Crystal	Symmetry	Theory	Surface energy [J/m2]
intermetallic Ca₂Ir₃Al₉ (001)	Cmcm	r2SCAN	1.45